First-principles data

HSE run on tetragonal PbTiO2Se (P4/mmm) (remark: doubtful: the step to a band edge, which was taken from another method's bands, may not hold here) finished: calculated lowest direct bandgap = 0.551 eV
HSE06@PBE run on orthorhombic Ga5AlP6 (C222), -2.4% equibiaxial strain in (001) finished: calculated lowest direct bandgap = 2.206 eV
GGA-PBE run on GaAlTe2, freestanding sheet, under an in-plane biaxial strain of -1.6% finished: calculated lowest direct bandgap = 2.395 eV
HSEsol run on orthorhombic KScZr2O6 (Amm2) finished: calculated lowest direct bandgap = 5.584 eV
r²SCAN run on orthorhombic CaTiO2Se (Amm2) finished: calculated lowest direct bandgap = 2.538 eV
GGA-PBEsol run on trigonal ScIn2YN4 (P3m1), -1.5% equibiaxial strain in (11-20) finished: calculated lowest direct bandgap = 0.783 eV
PBE+D3(BJ) run on MoSSe (P-6m2), +1% uniaxial strain along [0001] finished: calculated lowest direct bandgap = 0.862 eV
GW (G0W0 from LDA) run on monoclinic HfPtS4 (P2/m), (100) plane strained biaxially by +2.4%, remaining dimensions unchanged (remark: doubtful: the step to a band edge, which was taken from another method's bands, may not hold here) finished: calculated lowest direct bandgap = 1.666 eV